Computed values

Formula	Symmetry	Case	Theory	Remark	E_bind (> 0 attractive, < 0 repulsive) [eV]
Al (aluminum)	Fm-3m, no. 225	defect pair of manganese and off-center fluorine, each replacing one aluminum atom,, 108-site cell, d_pair = 3.32 Å, site-to-site distance 2.82 Å, 1 host neighbor in common, CN(F–Al) = 3	RPBE on rescaled r2SCAN geometries	the same calculation in r2SCAN missed its lab check on indium's pairs in Cu and Ag; may include binding to the vacancy beside F; may not be converged with the k-mesh	-0.125